LAK on r²SCAN geometries gives an O atom (bonded to 3 Ga; to 4 Ga without the defect; 2.17 Å from the defect) at an O vacancy with one H 4.3 Å away (charge +1; as H on metal; the missing O was bonded to 3 Ga and 1 Zn; the metals nearest to the vacant site are Ga at 2.1 Å, Zn at 2.2 Å, Ga at 2.4 Å, Ga at 2.5 Å and Ga at 3.1 Å) in reduced-density amorphous InGaZnO$_4$ (ρ = 5.53 g cm⁻³) (remark: such values missed their lab check; a learned potential made the glass; the structure isn't a minimum in HSE06) a C_Q(¹⁷O) of 5.78 MHz.
r²SCAN with semicore states predicts that a Ga atom (bonded to 5 O at 1.87 to 2.04 Å) in amorphous indium-gallium oxide (2:1 In:Ga) (defect-free, quenched sample 5) (remark: such values missed their lab check; a learned potential made the glass) has a ⁷¹Ga QCC (C_Q) of 17.5 MHz.
r²SCAN+rVV10 gives tetragonal (P42/nmc) HfO2 with Sr on 3.12% of the cation sites and W on 3.12% of the cation sites (stress-free, one quasi-random Hf30SrWO64 cell) (remark: the tetragonal cell is distorted, and is tetragonal only on average) a mean net Bader charge of Sr of 1.59 e, a mean net Bader charge of Hf of 2.74 e, a mean net Bader charge of W of 3.11 e and a mean net Bader charge of O of -1.36 e.
r²SCAN + T-matrix predicts that niobium incorporated on the magnesium sublattice (Nb$_{\mathrm{Mg}}$) in magnesium oxide (neutral, 3 unpaired electrons) (remark: not checked against measurements; leaves out scattering by the defect's spin or reorientation) has a frequency of the lowest phonon-scattering resonance, sharp or broad, determined from scattering phase shifts of 6.2 THz.
HSE06-D3(BJ)//r²SCAN+rVV10 predicts that the reaction O-Ni(acac)* + HCOOH → O-Ni(O2CH)* + Hacac (co-reactant's ligand exchange; following O-H* + Ni(acac)2 → O-Ni(acac)* + Hacac; the grafted Ni is bonded to one O and one OH of the surface) on α-cristobalite SiO$_2$(101) with 4.9 single Si-OH groups per nm² (1.63 nm² cell) (remark: not checked against measurements) has an adsorption energy before reaction (negative if bound) of -1.16 eV, a reaction energy ΔE, separated reactants → separated products of 0.78 eV, an energy of the separated products relative to the separated reactants, at the best site found of 0.55 eV, a reaction energy from separated reactants to adsorbed products, before desorption of -0.22 eV and a desorption energy of the volatile product of 1.00 eV.
HSE06 on r²SCAN geometries gives BP (F-43m) with Si on 6.25% of the B sites (2.7×10²¹ cm⁻³) (periodic array of neutral dopants, at the undoped r2SCAN lattice, no spin-orbit coupling) (remark: not checked against measurements) a folding-corrected band slope dE/dk at the Fermi surface relative to the undoped band's of 1.01, a spectral weight of the unfolded band at the Fermi surface of 97 %, a Si character of the band at the Fermi surface of 5.8 % and a site-projected band weight at the Fermi surface (replaced atom, before doping) of 2.4 %.
LAK on r²SCAN geometries gives a Ga atom (neighbours O at 1.86, 1.87, 1.89 and 2.18 Å; H at 1.72 Å; nearest metal Ga at 2.87 Å; 1.72 Å from the defect) at an O vacancy holding one H (charge -1; as H on metal; the missing O was bonded to 2 Ga and 1 Zn; nearest metals Ga at 1.8 Å, Ga at 1.9 Å, Ga at 3.1 Å, Ga at 3.1 Å and Zn at 3.3 Å) in amorphous gallium-zinc oxide (2:1 Ga:Zn) (remark: such values missed their lab check; a learned potential made the glass; metals trap two of the electrons) a ⁷¹Ga QCC (C_Q) of 13.4 MHz and a quadrupole asymmetry parameter η of 0.27.
r²SCAN+rVV10 gives SF6 adsorbed on bare Cu2O(111) (coverage 0.81 per nm², intact) (remark: at best metastable, as a reacted form is lower in r2SCAN+rVV10) a closest nonbonded contact between adsorbate F and surface Cu of 2.75 Å and a maximum change in S–F bond length upon adsorption of 0.022 Å.